{"formula": "TlSe-type InGaSe2", "sg": "I4/mcm", "case": "(100) surface, 12.1 Å film", "xc": "r2SCAN", "surface energy per unit area [J/m^2]": 0.2}
{"formula": "ZrAg3NaSeS3", "sg": "R3m, no. 160", "xc": "r2SCAN", "m_h* (harmonic average over directions) [mₑ]": 0.738, "modulus of rigidity (Hill average) [GPa]": 12.43, "VRH Young's modulus [GPa]": 33.21, "mixing enthalpy with respect to P-43m NaAg3ZrSe4 and P-43m NaAg3ZrS4 [meV atom⁻¹]": -1.184, "Poisson's ratio (Voigt–Reuss–Hill average)": 0.336, "isotropic aggregate V_P [km/s]": 3.395}
{"formula": "In8N5As3", "sg": "P3m1, no. 156", "case": "neutral Va_N defect (site 1 of 5), 48-atom cell", "xc": "r2SCAN+SOC", "electronic density of states near the Fermi level (within about 0.4 eV) [states/eV per atom]": 0.138}
{"formula": "Li2SrSiO4", "sg": "I-42m", "case": "neutral Si vacancy, 32-atom cell", "xc": "mTASK", "total spin magnetic moment of the cell [μB]": 3.999, "maximum spin magnetic moment on a single atom [μB]": 0.780}